DFT results

According to r2SCAN meta-GGA, BiAl2BO6 [No. 15] has a magnitude of e²qQ/h at the Al site of 11.5 MHz, a highest nuclear quadrupole resonance frequency of aluminum of 3.40 MHz, a zz component of the B electric-field-gradient tensor in its principal axis system of -0.21 ×10²¹ V/m², a quadrupole asymmetry parameter for boron of 0.35, a magnitude of e²qQ/h at the B site of 0.208 MHz and a highest nuclear quadrupole resonance frequency of boron of 0.106 MHz.

According to r2SCAN meta-GGA, CsNaSiF6 [P312] has a magnitude of e²qQ/h at the Na site of 2.97 MHz, a highest nuclear quadrupole resonance frequency of sodium of 1.49 MHz, a zz component of the Si electric-field-gradient tensor in its principal axis system of 0.045 ×10²¹ V/m², a quadrupole asymmetry parameter for silicon of 0.00, a zz component of the F electric-field-gradient tensor in its principal axis system of 11.7 ×10²¹ V/m² and a quadrupole asymmetry parameter for fluorine of 0.06.

According to r2SCAN meta-GGA, SrNi4Sn2 [I4/mcm] has a magnitude of e²qQ/h at the Ni site of 6.93 MHz, a highest nuclear quadrupole resonance frequency of nickel of 3.63 MHz, a zz component of the Sn electric-field-gradient tensor in its principal axis system of 9.99 ×10²¹ V/m² and a quadrupole asymmetry parameter for tin of 0.63.

At the r2SCAN meta-GGA level, CoRh4Ge2 [R-3m] shows a magnitude of e²qQ/h at the Ge site of 3.20 MHz and a highest nuclear quadrupole resonance frequency of germanium of 0.533 MHz.

At the r2SCAN meta-GGA level, La3ZnAl [No. 63] shows a magnitude of e²qQ/h at the Al site of 0.343 MHz and a highest nuclear quadrupole resonance frequency of aluminum of 0.093 MHz.

According to r2SCAN meta-GGA, Y3Cu2In [No. 123] has a magnitude of e²qQ/h at the In site of 151 MHz and a highest nuclear quadrupole resonance frequency of indium of 25.1 MHz.

According to r2SCAN meta-GGA, Sc2HfP [No. 63] has a magnitude of e²qQ/h at the Hf site of 1648 MHz, a highest nuclear quadrupole resonance frequency of hafnium of 348 MHz, a zz component of the P electric-field-gradient tensor in its principal axis system of -2.13 ×10²¹ V/m² and a quadrupole asymmetry parameter for phosphorus of 0.92.

According to r2SCAN meta-GGA, ZrCr2 [No. 141] has a magnitude of e²qQ/h at the Cr site of 9.18 MHz and a highest nuclear quadrupole resonance frequency of chromium of 5.01 MHz.

According to r2SCAN meta-GGA, BaAu4Al8Ge [P4mm] has a magnitude of e²qQ/h at the Ge site of 3.77 MHz and a highest nuclear quadrupole resonance frequency of germanium of 0.629 MHz.

At the r2SCAN+rVV10 level, RbZnNpS3 [Cmcm] shows a magnitude of e²qQ/h at the Zn site of 15.0 MHz and a highest nuclear quadrupole resonance frequency of zinc of 4.47 MHz.

According to r2SCAN+rVV10, RbZnNpTe3 [Cmcm] has a magnitude of e²qQ/h at the Zn site of 9.39 MHz and a highest nuclear quadrupole resonance frequency of zinc of 2.70 MHz.

According to r2SCAN meta-GGA, Na2MgHfSe4 [P2/m] has a magnitude of e²qQ/h at the Hf site of 978 MHz and a highest nuclear quadrupole resonance frequency of hafnium of 209 MHz.

According to r2SCAN meta-GGA, Sr2Mn2CuAs2O2 [No. 119] has a magnitude of e²qQ/h at the Cu site of 5.51 MHz, a highest nuclear quadrupole resonance frequency of copper of 2.75 MHz, a zz component of the As electric-field-gradient tensor in its principal axis system of 4.05 ×10²¹ V/m², a quadrupole asymmetry parameter for arsenic of 0.49, a magnitude of e²qQ/h at the As site of 30.5 MHz and a highest nuclear quadrupole resonance frequency of arsenic of 15.8 MHz.

At the r2SCAN meta-GGA level, Mg2ZrPd8 [No. 12] shows a magnitude of e²qQ/h at the Zr site of 3.85 MHz and a highest nuclear quadrupole resonance frequency of zirconium of 1.03 MHz.

At the r2SCAN meta-GGA level, RbMgScF6 [Imma] shows a magnitude of e²qQ/h at the Mg site of 7.54 MHz, a highest nuclear quadrupole resonance frequency of magnesium of 2.26 MHz, a zz component of the Sc electric-field-gradient tensor in its principal axis system of 2.71 ×10²¹ V/m², a quadrupole asymmetry parameter for scandium of 0.86, a magnitude of e²qQ/h at the Sc site of 14.4 MHz and a highest nuclear quadrupole resonance frequency of scandium of 2.85 MHz.

According to r2SCAN meta-GGA, InGa8Al2 [C2/m] has a magnitude of e²qQ/h at the Al site of 4.67 MHz and a highest nuclear quadrupole resonance frequency of aluminum of 1.28 MHz.

According to r2SCAN+rVV10, ZrTiS4 [P-3m1] has a magnitude of e²qQ/h at the Ti site of 3.93 MHz and a highest nuclear quadrupole resonance frequency of titanium of 0.842 MHz.

According to r2SCAN meta-GGA, LaScMn2Si2C [No. 8] has a magnitude of e²qQ/h at the Sc site of 11.1 MHz, a highest nuclear quadrupole resonance frequency of scandium of 2.32 MHz, a zz component of the C electric-field-gradient tensor in its principal axis system of -2.08 ×10²¹ V/m² and a quadrupole asymmetry parameter for carbon of 0.39.

According to r2SCAN meta-GGA, Zr2CoAl3 [No. 166] has a magnitude of e²qQ/h at the Co site of 23.5 MHz, a highest nuclear quadrupole resonance frequency of cobalt of 5.01 MHz, a zz component of the Al electric-field-gradient tensor in its principal axis system of -1.47 ×10²¹ V/m², a quadrupole asymmetry parameter for aluminum of 0.60, a magnitude of e²qQ/h at the Al site of 5.20 MHz and a highest nuclear quadrupole resonance frequency of aluminum of 1.47 MHz.

At the r2SCAN meta-GGA level, MgTa2O6 [No. 136] shows a magnitude of e²qQ/h at the Ta site of 801 MHz and a highest nuclear quadrupole resonance frequency of tantalum of 154 MHz.

At the r2SCAN+rVV10 level, InAlP2Se8 [No. 16] shows a magnitude of e²qQ/h at the Al site of 3.93 MHz and a highest nuclear quadrupole resonance frequency of aluminum of 1.10 MHz.

According to r2SCAN meta-GGA, La4ZnAl [No. 12] has a magnitude of e²qQ/h at the Al site of 2.60 MHz and a highest nuclear quadrupole resonance frequency of aluminum of 0.778 MHz.

At the r2SCAN meta-GGA level, Cr4GeAsN2 [No. 187] shows a magnitude of e²qQ/h at the As site of 56.5 MHz, a highest nuclear quadrupole resonance frequency of arsenic of 28.2 MHz, a zz component of the N electric-field-gradient tensor in its principal axis system of -0.17 ×10²¹ V/m², a quadrupole asymmetry parameter for nitrogen of 0.00, a magnitude of e²qQ/h at the N site of 0.083 MHz and a highest nuclear quadrupole resonance frequency of nitrogen of 0.062 MHz.

According to r2SCAN meta-GGA, Ba2Al2Ge2P [No. 12] has a magnitude of e²qQ/h at the Al site of 1.43 MHz, a highest nuclear quadrupole resonance frequency of aluminum of 0.427 MHz, a zz component of the Ge electric-field-gradient tensor in its principal axis system of -4.26 ×10²¹ V/m², a quadrupole asymmetry parameter for germanium of 0.86, a magnitude of e²qQ/h at the Ge site of 20.2 MHz and a highest nuclear quadrupole resonance frequency of germanium of 3.15 MHz.